[rev-vdW-DF2] reaction Al(N(CH3)2)(EtCp)* → Al(EtCp)* + N(CH3)2* on Al/Ru-terminated RuAl(110) (remark: this method missed its lab check; an adsorbate's ring lies on the surface, and has nearly left its metal): activation barrier from the adsorbed reactant = 0.96 eV